Computed values

TASK run on substitutional P at a Si dangling-bond site with two C and one N back bonds near the nitrided SiO2/4H-SiC(11-20) interface, d = 0.7 Å into 4H-SiC from interface 2 (remark: one site in one model; one charge is only metastable; the same calculation in HSE06 missed its lab check) finished: trap energy ET − EV for the +2/+1 transition, with EV of 4H-SiC = -0.54 eV, trap energy ET − EV for the 0/-1 transition, with EV of 4H-SiC = 3.65 eV, trap energy ET − EV for the 0/-2 transition, with EV of 4H-SiC = 3.51 eV, trap energy ET − EV for the -1/-2 transition, with EV of 4H-SiC = 3.36 eV